DFT results

Compound & Theory & Remark & 298 K reaction enthalpy [eV] \\
\hline
reaction 3 Mo(PF3)6(g) + SiH4(g) → Mo3Si(s) + 18 PF3(g) + 2 H2(g) & ωB97M(2) with measured sublimation enthalpies and rev-vdW-DF2's formation energy of the solid & the same calculation in ωB97M-V missed its lab check & 7.60 \\